DFT results

With HSE06-D3(BJ)//r2SCAN+rVV10, we obtain for the etch step (*O)SiF3 + MeOH(g) → *OH + SiF3(OCH3)(g) (MeOH breaking the last Si-O back bond; once the site has reacted with 2 HF) on amorphous SiO2 with 4.1 OH per nm² (at the Si that starts bonded to F at 1.56, F at 1.57, F at 1.57 and O at 1.60 Å, whose 1.60 Å bond breaks, 1.45 nm² cell) (remark: not checked against measurements; a better way to the gas may need less; one patch of a glass that a learned potential made; one site of one small amorphous model; the surface is metastable, as it has a lower form) a desorption energy of the gas-phase product of 0.66 eV.